Computed values

crystal & case & theory & remark & result \\
\hline
the reaction SiCl2F2* → SiClF2* + Cl* on Si-terminated IrSi(011) (axes b < a < c) & - & r2SCAN+rVV10//rev-vdW-DF2 & not checked against measurements & reaction energy for separately adsorbed reactants and products -1.87 eV \\
OH/NH-covered β-Si3N4(0001), with 6.0 OH nm⁻² and 6.0 NH nm⁻² & reaction N-H* + Mo(NMe2)4 → N-Mo(NMe2)3* + HNMe2 (Mo(NMe2)4 = tetrakis(dimethylamido)molybdenum), 1.50 nm² of surface per supercell & r2SCAN+rVV10 & not checked against measurements; other bonds change too; the product isn't quite the equation's; the slab has a lower form & ΔEr for non-interacting reactants going to non-interacting products -0.12 eV \\
fluorinated monoclinic ZrO2(-111), with 18.0 F per nm² & etch step HBr(g) → Br (on 1 Zr) + H (on 1 O) (HBr splitting its H-Br bond, starting over Zr and O), simulation box with 1.33 nm² in-plane area & r2SCAN+rVV10 & not checked against measurements; a surface atom is also pulled from its site; the surface is metastable, as it has a lower form & ΔE (separated reactants → product) 0.88 eV \\
monolayer WSe2 & etch step F2(g) → 2 F (together on 1 Se) (F2 breaking its F-F bond), 1.51 nm² cell & RPBE//r2SCAN+rVV10 & not checked against measurements & ΔE_rxn (separated reactants → product) -1.39 eV \\
amorphous MoO3 surface bearing 4.1 OH groups per square nanometer, a model of the native oxide on Mo metal & reaction O-H* + MoOF4 → O-MoF4(OH)*, 1.46 nm² of surface per supercell & HSE06-D3(BJ)//r2SCAN+rVV10 & not checked against measurements; one patch of a glass that a learned potential made & ΔEr for forming the adsorbed products from the non-interacting reactants -0.10 eV \\
Ru(0001) at a terrace loading of 1.0 Cl/nm² & etch step *RuCl3 + *Cl → RuCl4(g) (the Ru is an adatom, and takes Cl from the terrace), periodic surface cell, 1.01 nm² in area & r2SCAN+rVV10 & not checked against measurements; a structure isn't fully relaxed; the initial surface has a lower form; the open-shell product is less sure & reaction energy including product desorption 6.44 eV \\
a-SiO2 (4.1 OH/nm²) & reaction O-H* + MoCl5 → O-MoCl4* + HCl at a full inhibitor layer of CF3COOH (bound by CF3COOH + OH* → C2O2F3* + H2O; 3.4 per nm²), 1.45 nm² of surface per supercell & HSE06-D3(BJ)//r2SCAN+rVV10 & not checked against measurements; one patch of a glass that a learned potential made; the slab has a lower form & ΔEr for non-interacting reactants going to non-interacting products 0.85 eV \\
decomposition of adsorbed cyclo[C(CH2CH3)(SiH3)CHCHCHCH] to surface-bound ethylcyclopentadienyl and SiH3 on the ruthenium/silicon-terminated (110) face of CsCl-structured RuSi & - & r2SCAN+rVV10//rev-vdW-DF2 & not checked against measurements & reaction energy for separately adsorbed reactants and products 0.00 eV \\
SiH2CH3* dissociation to SiHCH3* + H* over the hexagonal MoSi2(10-11) surface with Si termination & - & r2SCAN+rVV10//rev-vdW-DF2 & not checked against measurements & reaction energy for separately adsorbed reactants and products -0.53 eV \\
Al(CH3CH(CH2)CH3)F2(ad) dissociation to Al(CH3CH(CH2)CH3)F(ad) + F(ad) over RuAl(100) (Al termination) & - & optB88-vdW//rev-vdW-DF2 & this method puts whole depositions too far uphill & reaction energy for separately adsorbed reactants and products 0.82 eV \\
organosilicate glass (SiCOH) with one methyl group to each Si (modelled as Si22C22O33H66) & reaction Si-O + H2 → Si-H + H-O of one molecule with one Si-O bond, at one 1.63 Å bond picked as typical, with the attacked Si bonded to 3 O and 1 C, and the leaving O to 2 Si at an angle of 148° to the bond & PBE0-D3(BJ) on r2SCAN+rVV10 geometries & the same calculation in r2SCAN+rVV10 missed its lab check on reaction energies; the glass is a bond-switching model & ΔrE relative to the infinitely separated molecule and glass, negative if exoergic 1.19 eV \\
Si(100)-(2×1):H with one H per dimer atom & reaction Si-H* + Ge2H6 → Si-GeH2(GeH3)* + H2, 1.18 nm² of surface per supercell & HSE06-D3(BJ)//r2SCAN+rVV10 & not checked against measurements & reaction energy (from the separated reactants to the separated products, with the product in its lowest form found) -0.63 eV \\
the reaction RhCl(CO)2* + AlH3* → AlH3Cl* + Rh(CO)2* on Rh(111) & - & optB88-vdW//rev-vdW-DF2 & this method puts whole depositions too far uphill & reaction energy for separately adsorbed reactants and products -0.75 eV \\
H-passivated Al0.25Ga0.75N(0001), except at the reaction site & reaction Mg(C5H5)2(g) + NH2* → NH(MgC5H5)* + C5H6(g) (exchange with a surface group; the two bonds swap partners) at a surface Ga atom, θ_H = 0.75 ML, neighbouring Ga site occupied by H, cell area 1.04 nm² & r2SCAN+rVV10 & not checked against measurements; one random arrangement of the alloy; the surface rearranged as it relaxed & energy change on going from the separated reactants to the separated products 0.21 eV; energy of reaction from isolated reactants to adsorbed products, before any product desorbs -0.30 eV; desorption energy of the gaseous product 0.52 eV \\
surface dissociation step CH2CCHC* + * → CH2CCC* + H* on Ni/Si-terminated NiSi(111) & - & r2SCAN+rVV10//rev-vdW-DF2 & not checked against measurements & reaction energy for separately adsorbed reactants and products -0.38 eV \\
bare tungsten(110) & reaction [C5H14NSi]* + HfCp2Cl2 → Cl* + [C5H14NSi]Hf(C5H5)2Cl* (HfCp2Cl2 = dichlorobis(cyclopentadienyl)hafnium) at a full inhibitor layer of (dimethylamino)trimethylsilane (bound by SiMe3(NMe2) → SiC5H14N* + ½ H2; 2.0 per nm²), 1.48 nm² of surface per supercell & rev-vdW-DF2//r2SCAN+rVV10 & not checked against measurements & ΔEr for forming the adsorbed products from the non-interacting reactants 0.39 eV \\